Computed values

## C2/m MnPS3(001) on 4H SiC(0001)B, fit 2
r2SCAN+rVV10 with HSE06 band edges results
valence offset (film less substrate): -1.65 eV
conduction offset (film less substrate): -1.80 eV